1. Na2HgSiS4 (I-42m): PET-OMat-S (machine-learned potential) B0 37 GPa
2. chalcopyrite silver aluminum selenide: r2SCAN B0 60 GPa